First-principles data

1. BaO2H2(001)/AlP(111)A junction: r2SCAN+rVV10 work of separation 1.52 J/m², shortest distance across 1.87 Å, interface dipole -3.22 eV
2. AuBi on amorphous ZrO2: r2SCAN with HSE06 band edges (remark: a learned potential made the glass; doubtful) hole barrier 3.55 eV
3. NaI(110)/SnO2(110) junction, fit 2: r2SCAN+rVV10 work of separation 0.515 J/m², shortest distance across 2.25 Å, interface dipole -1.13 eV
4. P-6m2 NbN(10-10) on P63/mmc Er(0001), fit 3: r2SCAN+rVV10 work of separation 3.92 J/m², shortest distance across 2.17 Å, contact potential 2.03 eV